At the PBEsol on r²SCAN geometries level, Rh migration by the vacancy mechanism in AuAl2 (Fm-3m) (on Al's site, paired with a vacancy of Al, rich limits set by the pure elements or spontaneous vacancies, ignoring other compounds) (remark: the same calculation in r2SCAN missed its lab check; diffusion in real samples may be far faster) shows a Q with thermal equilibrium vacancies (Au-rich limit) of 2.05 eV and a Q with thermal equilibrium vacancies (Al-rich limit) of 2.73 eV.